compound  space group  system  functional  remark  result
Cl1 F6 K1  R-3  uniaxial strain ∥ [11-20]: +2.25%  SevenNet-l3i5 (machine-learned potential)  doubtful  ΔE vs. the undeformed cell 0.473 meV per atom; applied uniaxial stress (σ > 0 for tension) 0.440 GPa
wurtzite aluminum arsenide  -  uniaxial strain ∥ [0001]: -3.6%  GFN1-xTB (tight binding)  -  ΔE vs. the undeformed cell 10.49 meV per atom; applied uniaxial stress (σ > 0 for tension) -4.268 GPa
wurtzite-derived Mg2PN3  -  uniaxial strain ∥ [001]: +0.5%  DFT-PBEsol  -  ΔE vs. the undeformed cell 0.118 meV per atom; applied uniaxial stress (σ > 0 for tension) 0.702 GPa
Ag1 Au1 Sc1  I4mm  +2% strain along the [110] axis, no transverse cell relaxation  PET-MAD-S 1.6 (machine-learned potential)  -  ΔE vs. the undeformed cell 4.228 meV per atom; applied uniaxial stress (σ > 0 for tension) 3.536 GPa
In1 Na1 Se2  P-3m1  (0001) biaxial strain, ε = -1%  r²SCAN+rVV10  -  ΔE vs. the undeformed cell 1.828 meV per atom; average in-plane stress (tensile positive) -1.253 GPa
niobium diphosphide (NbP2)  C2/m  (001) biaxial strain, ε = +1%  AM05  -  ΔE vs. the undeformed cell 2.891 meV per atom; average in-plane stress (tensile positive) 3.166 GPa
C2 Ge7 Sn1  I-4m2  (100) biaxial strain, ε = +2%  hybrid DFT (HSE06)  doubtful: the cells may differ in a second way, such as a distortion that only some of them made, so their differences needn't come from the stated change  ΔE vs. the undeformed cell 5.766 meV per atom; average in-plane stress (tensile positive) 3.116 GPa
Ge5Si  I-4m2  +1.6% biaxial strain in the (001) plane, other dimensions held  Tersoff (force field)  -  ΔE vs. the undeformed cell 6.404 meV per atom; average in-plane stress (tensile positive) 2.803 GPa